DFT results

PET-OMAD-S (machine-learned potential) gives rhombohedral ordered ScTe₀.₅Se₀.₂₅S₀.₂₅ [R3m, #160] (superlattice, 1/1 stacking) an elastic constant C44 of 61.70 GPa, a VRH Poisson's ratio of 0.240, a polycrystalline longitudinal sound velocity of 5.221 km/s, a polycrystalline transverse sound velocity of 3.053 km/s and a Θ_D (elastic) of 364.6 K.
r2SCAN-L predicts that orthorhombic yttrium diselenide [Immm, #71] has a RI at 193 nm of 1.763 and an optical extinction coefficient at a wavelength of 193 nm of 2.187.